Computed values

A Mn substitutional on Ga neighboring a Be interstitial defect in wurtzite gallium nitride (charge +1, spin 5/2, about Cs symmetry, nucleus: Ga with 4 N at 1.90 to 1.96 Å, 3.0 Å from the atom with the most spin, mean of 2 alike) was studied in DD-PBE0 on HSE06 geometries, where its ⁶⁹Ga quadrupole coupling constant equals 9.23 MHz and its spin-up minus spin-down electron count in the atom's Voronoi cell equals 0.013 electrons.